Computed values

Compound  Symmetry  Case  Method  Remark  ΔE$_{sub}$ [eV]
Ge$_3$N$_4$  I$\bar{4}$3d  O$_\text{N}$ center, 1 in 16  PBEsol  doubtful  -0.62
AlIn$_2$O$_6$Sc  R3  Sn$_\text{Sc}$ center, 1 in 4  SevenNet-l3i5 (machine-learned potential)  -  5.39
C$_2$PbSi  R3m  In$_\text{Pb}$ center, under -1% of biaxial strain in the (0001) plane (on the ordered crystal's own axes), 1 in 7  PW91  doubtful: it includes the strain energy of another functional's geometry  -0.90
As$_2$Ga$_2$InSb  Cm  Ge$_\text{Ga}$ center, under -1% of biaxial strain in the (001) plane (on the ordered crystal's own axes), 1 in 10  PBE+D3  doubtful: it includes the strain energy of another functional's geometry  0.88
CuAl2-type NiTa$_2$  -  Mn$_\text{Ni}$ center, 1 in 8  PBEsol  -  0.53
AgBr$_6$CsInRb  F$\bar{4}$3m  Ca$_\text{Ag}$ center, 1 in 4  LDA  doubtful: it includes the strain energy of another functional's geometry  -4.39
AlGa$_2$InO$_6$  R3  Hg$_\text{In}$ center, 1 in 4  RPBE  doubtful: it includes the strain energy of another functional's geometry  3.98
MoSe$_3$TaTe  P3m1  Nb$_\text{Mo}$ center, 1 in 4  r2SCAN  doubtful: it includes the strain energy of another functional's geometry  -0.64
β-CSi  -  B$_\text{C}$ center, 1 in 27  r2SCAN  -  2.64
PtSSe$_3$Sn  P3m1  Sb$_\text{Se}$ center (site 1 of 3), 1 in 12  LDA  doubtful: it includes the strain energy of another functional's geometry  0.22
C$_2$NbTa  Pmm2  P$_\text{C}$ center (next to 2 Nb and 4 Ta), 1 in 16  PBEsol  -  -0.45
BaHg  Pm$\bar{3}$m  Al$_\text{Hg}$ center, 1 in 16  PET-MAD-S 1.6 (machine-learned potential)  -  0.85
CuRb$_5$Se$_3$  P31m  Te$_\text{Se}$ center, 1 in 9  r2SCAN+D4  doubtful: it includes the strain energy of another functional's geometry  0.26
HfSe$_6$Zr$_2$  P$\bar{1}$  Ta$_\text{Hf}$ center, 1 in 4  rev-vdW-DF2  doubtful: it includes the strain energy of another functional's geometry  1.95
AsGa$_2$Sb  P3m1  Si$_\text{Ga}$ center (next to 3 As and 1 Sb), 1 in 18  r2SCAN+D3(BJ)  doubtful: it includes the strain energy of another functional's geometry  1.48
C15 NbCo2  Fd-3m  Zr substituting for Nb, 1 in 8  optB88-vdW  doubtful: it includes the strain energy of another functional's geometry  -0.50
MgN$_2$Sn  R3m  C$_\text{N}$ center (next to 3 Mg and 1 Sn), 1 in 14  SevenNet-0 (machine-learned potential)  -  3.08
Mo$_2$SeTe$_3$  P3m1  As$_\text{Se}$ center, 1 in 4  LDA  doubtful: it includes the strain energy of another functional's geometry  1.09
Pd  -  Pt$_\text{Pd}$ center, 1 in 27  PBEsol  doubtful: it includes the strain energy of another functional's geometry  -0.08
HfTiSi2  P21/m  V substituting for Hf, 1 in 8  MACE-MPA-0 (machine-learned potential)  -  0.86
HfTaS3Se  P3m1  Y substituting for Hf, 1 in 4  PBE+D3(BJ)  -  0.26
FOV  R$\bar{3}$m  Ti$_\text{V}$ center, 1 in 8  PBEsol  -  -1.56
Al8As7Bi  Pmm2  Si substituting for Al (site 4 of 6), 1 in 16  PET-OMat-S+D3(BJ) (machine-learned potential)  -  1.47
ZrSnTe4  P-3m1  Nb substituting for Sn, 1 in 4  rev-vdW-DF2  -  -0.78
GeSi$_2$Sn  R3m  As$_\text{Sn}$ center, 1 in 7  PET-OMAD-S (machine-learned potential)  -  -0.05
O$_8$Ti$_3$W  Cmmm  Bi$_\text{Ti}$ center (site 1 of 2), 1 in 6  PBE  -  5.51
Pd5CdSe  P4/mmm  Al substituting for Cd, 1 in 4  PBE  -  -1.29
B1 SbY  -  Sr$_\text{Y}$ center, 1 in 16  PET-OMAD-S (machine-learned potential)  -  0.78
NbSi$_2$Ti  Immm  Hf$_\text{Nb}$ center, 1 in 8  PBE  -  0.06
EuSe$_4$Y$_2$  I$\bar{4}$2d  Sr$_\text{Y}$ center, 1 in 8  PBE  -  0.04
CoLuMnSi$_2$  I$\bar{4}$m2  Y$_\text{Lu}$ center, 1 in 5  r2SCAN  doubtful: it includes the strain energy of another functional's geometry  -0.09
Co$_2$SnV  Fm$\bar{3}$m  Al$_\text{Sn}$ center, 1 in 8  r2SCAN  doubtful: it includes the strain energy of another functional's geometry  -1.71